{"formula": "CH3CHNC(CH3)NC(CH2)CH3* ⟶ CH3C(CH2)NC(CH3)NCCH3* + H* at the Ni-terminated (100) facet of δ-phase Ni2Si (lattice constants b < a < c)", "xc": "rev-vdW-DF2", "stretched C-H bond length in the TS geometry (bond breaking) [Å]": 1.75, "magnitude of the imaginary frequency at the transition state in the rigid-slab approximation [cm^-1]": 630, "Q_ads^TS (Bader, net) [e]": -0.81, "zero-point energy contribution to the forward activation barrier [eV]": -0.18}
{"formula": "dissociation of adsorbed CH3CHNCH3 into adsorbed CH3CNCH3 and adsorbed H on the Ru/Si-terminated (110) surface of CsCl-type RuSi", "xc": "rev-vdW-DF2", "stretched C-H bond length in the TS geometry (bond breaking) [Å]": 1.53, "magnitude of the imaginary frequency at the transition state in the rigid-slab approximation [cm^-1]": 622, "Q_ads^TS (Bader, net) [e]": -0.23, "zero-point energy contribution to the forward activation barrier [eV]": -0.15}
{"formula": "the reaction CCHCHCHCCH2CH2CHO* → CCHCHCHCCH2CH2CO* + H* on Rh(111)", "xc": "rev-vdW-DF2", "stretched C-H bond length in the TS geometry (bond breaking) [Å]": 1.50, "magnitude of the imaginary frequency at the transition state in the rigid-slab approximation [cm^-1]": 605, "Q_ads^TS (Bader, net) [e]": -0.85, "zero-point energy contribution to the forward activation barrier [eV]": -0.14}
{"formula": "*CHCHCHC → *CCHCHC + *H on C54-TiSi2(111) (Si-terminated)", "xc": "rev-vdW-DF2", "stretched C-H bond length in the TS geometry (bond breaking) [Å]": 1.68, "magnitude of the imaginary frequency at the transition state in the rigid-slab approximation [cm^-1]": 984, "Q_ads^TS (Bader, net) [e]": -3.17, "zero-point energy contribution to the forward activation barrier [eV]": -0.21}
{"formula": "dissociation of adsorbed CH3C(O)2CHC(CH3)O into adsorbed CH3C(O)2CHC(CH2)O and H on Ru(10-11)", "xc": "rev-vdW-DF2", "stretched C-H bond length in the TS geometry (bond breaking) [Å]": 1.45, "magnitude of the imaginary frequency at the transition state in the rigid-slab approximation [cm^-1]": 798, "Q_ads^TS (Bader, net) [e]": -1.50, "zero-point energy contribution to the forward activation barrier [eV]": -0.14}
{"formula": "dissociation of adsorbed CHCCHC into CHCCC* and H* on Al-terminated θ-CuAl2(001)", "xc": "rev-vdW-DF2", "stretched C-H bond length in the TS geometry (bond breaking) [Å]": 1.47, "magnitude of the imaginary frequency at the transition state in the rigid-slab approximation [cm^-1]": 1186, "Q_ads^TS (Bader, net) [e]": -3.65, "zero-point energy contribution to the forward activation barrier [eV]": -0.17}
{"formula": "surface reaction CH3NCCH2(ads) + O(ads) → CH2CNCH2(ads) + OH(ads) on Cu(111)", "xc": "rev-vdW-DF2", "stretched C-H bond length in the TS geometry (bond breaking) [Å]": 1.37, "length of the forming H-O bond in the transition state [Å]": 1.26, "magnitude of the imaginary frequency at the transition state in the rigid-slab approximation [cm^-1]": 1475, "Q_ads^TS (Bader, net) [e]": -1.25, "zero-point energy contribution to the forward activation barrier [eV]": -0.14}
{"formula": "dissociation of adsorbed N(CH3)3 into adsorbed CH3N(CH2)CH3 and H on Pt(111)", "xc": "rev-vdW-DF2", "stretched C-H bond length in the TS geometry (bond breaking) [Å]": 1.79, "magnitude of the imaginary frequency at the transition state in the rigid-slab approximation [cm^-1]": 631, "Q_ads^TS (Bader, net) [e]": 0.57, "zero-point energy contribution to the forward activation barrier [eV]": -0.20}
{"formula": "bond-breaking step that turns adsorbed CH3C(CH)CH2 into adsorbed CH2C(CH)CH2 plus hydrogen adatom on Al/Ir-terminated IrAl(110)", "xc": "rev-vdW-DF2", "stretched C-H bond length in the TS geometry (bond breaking) [Å]": 1.60, "magnitude of the imaginary frequency at the transition state in the rigid-slab approximation [cm^-1]": 841, "Q_ads^TS (Bader, net) [e]": -0.70, "zero-point energy contribution to the forward activation barrier [eV]": -0.18}
{"formula": "the reaction C2H4* → CH2CH* + H* on Mo/Si-terminated tetragonal MoSi2(110)", "xc": "rev-vdW-DF2", "stretched C-H bond length in the TS geometry (bond breaking) [Å]": 1.76, "magnitude of the imaginary frequency at the transition state in the rigid-slab approximation [cm^-1]": 787, "Q_ads^TS (Bader, net) [e]": -1.64, "zero-point energy contribution to the forward activation barrier [eV]": -0.14}
{"formula": "reaction Mo(CH2CHCH2)Cp(CO)2* → Mo(CH2CCH2)Cp(CO)2* + H* on Mo(321)", "xc": "rev-vdW-DF2", "remark": "the barrier may be too low, as DFT didn't follow the whole path; the barrier may be far too high, as the path may not begin at the reactant's lowest pose", "stretched C-H bond length in the TS geometry (bond breaking) [Å]": 1.69, "magnitude of the imaginary frequency at the transition state in the rigid-slab approximation [cm^-1]": 694, "Q_ads^TS (Bader, net) [e]": -2.60, "zero-point energy contribution to the forward activation barrier [eV]": 0.02}
{"formula": "the reaction (Cp)* + O* → cyclo[CCHCHCHCH]* + OH* on Ir(211)", "xc": "rev-vdW-DF2", "stretched C-H bond length in the TS geometry (bond breaking) [Å]": 1.46, "length of the forming H-O bond in the transition state [Å]": 1.30, "magnitude of the imaginary frequency at the transition state in the rigid-slab approximation [cm^-1]": 1759, "Q_ads^TS (Bader, net) [e]": -0.82, "zero-point energy contribution to the forward activation barrier [eV]": -0.20}
{"formula": "dissociation of adsorbed CH2CH into adsorbed CH2C and H on Ni(111)", "xc": "rev-vdW-DF2", "stretched C-H bond length in the TS geometry (bond breaking) [Å]": 1.67, "magnitude of the imaginary frequency at the transition state in the rigid-slab approximation [cm^-1]": 731, "Q_ads^TS (Bader, net) [e]": -0.41, "zero-point energy contribution to the forward activation barrier [eV]": -0.10}
{"formula": "bond-breaking step that turns adsorbed HCN into adsorbed CN plus hydrogen adatom on Al/Rh-terminated RhAl(110)", "xc": "rev-vdW-DF2", "stretched C-H bond length in the TS geometry (bond breaking) [Å]": 1.38, "magnitude of the imaginary frequency at the transition state in the rigid-slab approximation [cm^-1]": 451, "Q_ads^TS (Bader, net) [e]": -0.51, "zero-point energy contribution to the forward activation barrier [eV]": -0.15}
{"formula": "reaction Rh(Me-amd)* → Rh(CH3NC(CH2)NCH3)* + H* on Si-terminated MnP-type RhSi(011) (axes b < a < c)", "case": "Me-amd: N,N'-dimethylacetamidinate", "xc": "rev-vdW-DF2", "stretched C-H bond length in the TS geometry (bond breaking) [Å]": 1.80, "magnitude of the imaginary frequency at the transition state in the rigid-slab approximation [cm^-1]": 551, "Q_ads^TS (Bader, net) [e]": -1.57, "zero-point energy contribution to the forward activation barrier [eV]": -0.17}
{"formula": "the reaction Co(EtCp)* + O* → Co(cyclo[C(CHCH3)CHCHCHCH])* + OH* on Co(0001)", "xc": "rev-vdW-DF2", "stretched C-H bond length in the TS geometry (bond breaking) [Å]": 1.51, "length of the forming H-O bond in the transition state [Å]": 1.11, "magnitude of the imaginary frequency at the transition state in the rigid-slab approximation [cm^-1]": 701, "Q_ads^TS (Bader, net) [e]": -0.61, "zero-point energy contribution to the forward activation barrier [eV]": -0.16}
{"formula": "conversion of surface-bound cyclopentadienyl into surface-bound cyclo[CCHCHCHCH] and an adsorbed hydrogen atom on the Co/Si-terminated (100) face of CoSi", "xc": "rev-vdW-DF2", "remark": "the barrier may be too low, as DFT didn't follow the whole path", "stretched C-H bond length in the TS geometry (bond breaking) [Å]": 1.81, "magnitude of the imaginary frequency at the transition state in the rigid-slab approximation [cm^-1]": 505, "Q_ads^TS (Bader, net) [e]": -1.02, "zero-point energy contribution to the forward activation barrier [eV]": -0.19}
{"formula": "reaction cyclo[CH2CH2CH2CHCH]* → cyclo[CH2CH2CHCHCH]* + H* on Al-terminated γ-TiAl(110)", "xc": "rev-vdW-DF2", "stretched C-H bond length in the TS geometry (bond breaking) [Å]": 1.61, "magnitude of the imaginary frequency at the transition state in the rigid-slab approximation [cm^-1]": 1106, "Q_ads^TS (Bader, net) [e]": -0.86, "zero-point energy contribution to the forward activation barrier [eV]": -0.20}
{"formula": "reaction CH2C(a) → CHC(a) + H(a) on IrSi(011), Si termination, b < a < c axis convention", "xc": "rev-vdW-DF2", "stretched C-H bond length in the TS geometry (bond breaking) [Å]": 1.44, "magnitude of the imaginary frequency at the transition state in the rigid-slab approximation [cm^-1]": 977, "Q_ads^TS (Bader, net) [e]": -0.86, "zero-point energy contribution to the forward activation barrier [eV]": -0.18}